[HSE06-D3(BJ)//r2SCAN+rVV10 with a ωB97M-V cluster correction] α-cristobalite SiO2(101) with 4.9 single silanols per nm², reaction O-GaEt(OH)* + H2O → O-Ga(OH)2* + C2H6 (co-reactant's ligand exchange; following O-H* + GaEt3 → O-GaEt2* + C2H6 and then O-GaEt2* + H2O → O-GaEt(OH)* + C2H6; the grafted Ga is bonded to one O and one OH of the surface), 1.63 nm² cell (remark: r2SCAN+rVV10 missed its lab check on barriers; a higher saddle may lie on the way): barrier height ΔE‡ referenced to the adsorbed reactant state = 2.10 eV, E_TS relative to the separated reactants = 1.12 eV, E_a,rev from an intermediate = 2.01 eV
[rev-vdW-DF2//r2SCAN+rVV10] dimerized Ge(100)-(2×1), θ(H) = 1 ML, one H on every dimer atom, reaction Ge-H* + SiH2Cl2 → Ge-Cl* + SiH3Cl (ligand's swap with surface hydrogen), 1.28 nm² supercell (remark: not checked against measurements): forward reaction barrier from the adsorbed state = 1.16 eV, transition state energy with respect to the isolated reactants = 0.90 eV, E_b,rev referenced to the adsorbed products = 1.07 eV, E_a,overall incl. desorption (largest energy increase from any state to a later one) = 1.16 eV
[HSE06-D3(BJ)//r2SCAN+rVV10] bare beta-Si3N4(0001), reaction SiCl3* → SiCl2* + Cl* (further dissociation; following Si2Cl6 → SiCl3* + SiCl3*; the grafted Si is bonded to one N of the surface; SiCl3 = trichlorosilyl), 1.50 nm² supercell (remark: not checked against measurements; the starting surface has a lower form): barrier height = 0.60 eV